{"formula": "ScSH", "sg": "P-6m2", "case": "(11-20)-oriented surface, 8.7 Å thick film", "xc": "DFT-PBEsol", "computed Eg [eV]": 1.4}
{"formula": "Cu3Sn", "sg": "P6_3/mmc", "case": "Al_Cu defect, 1 out of 18", "xc": "DFT-HSE06", "electronic density of states near the Fermi level (within about 0.4 eV) [states/eV per atom]": 0.196}
{"formula": "In7As5Sb2", "sg": "I-4m2", "case": "Sn_In defect (site 4 of 4), 1 out of 14", "xc": "DFT-HSE06", "computed gap between the highest occupied and lowest unoccupied levels [eV]": 0.000}
{"formula": "CsKNa2Te2", "sg": "C2/m", "case": "Hg substituting for Na, 1 in 8", "xc": "DFT-PBEsol", "remark": "doubtful: the moment doesn't fit the electron count, so bands are partly filled on this k-mesh", "cell spin magnetic moment [μ_B]": 0.554, "largest local magnetic moment (spin contribution) [μ_B]": 0.098}